Computed values

H-covered Si(111) with one adatom bound to each topmost Si, etch step (*Si)Si(OH)3 + H2O(g) + NH3(g) → *SiH + NH3(g) + Si(OH)4(g) (H2O breaking the last Si-Si back bond, with NH3 as the proton's relay; once the site has reacted with 2 H2O), 1.15 nm² cell; r²SCAN+rVV10 (remark: not checked against measurements; may include the relief of strain in an etched pit); reaction energy (from the separated reactants to the separated products) -1.39 eV; reaction energy (from the separated reactants to the adsorbed products, before desorption) -2.00 eV; desorption energy of both gaseous products 0.61 eV